Simulation summary

formula; space group; method; density of states within about 0.4 eV of the Fermi energy [states/eV per atom]
LuIr3B2; P6/mmm; DFT (PBE); 0.328